Computed values

1. amorphous SiO2 with a surface OH density of 4.1 nm⁻², Ge atom (in Cl2Ge; bonded to 2 Cl, and to 2 O of the surface) of the adsorbed product of the step O-H* + O-GeCl3* → (O)2GeCl2* + HCl (earlier: GeCl4 binds at O-H and loses Cl as HCl), coverage 0.69 per nm²: PBEsol ΔSCF on r²SCAN+rVV10 geometries (remark: not checked against measurements; one small patch, and a learned potential made the glass; the surface is metastable, as it has a lower form; a 3p hole stands in for the 3d one; the product may have lower forms) Ge 3d5/2 chemical shift referenced to the germanium atom bonded to 4 Cl in the free GeCl4 molecule -0.86 eV
2. bare (111)-oriented palladium surface, Ge atom (in GeH; bonded to H, and to 3 Pd of the surface) of reacted GeH4 (split into GeH (on Pd) and 3 × H (on Pd)), coverage 0.95 per nm²: PBEsol ΔSCF on r²SCAN+rVV10 geometries (remark: not checked against measurements; a 3p hole stands in for the 3d one; other products may be lower) XPS chemical shift of Ge 3d5/2 vs. Ge bonded to 4 H in GeH4(g) (adsorbate-free surface work function added) -2.17 eV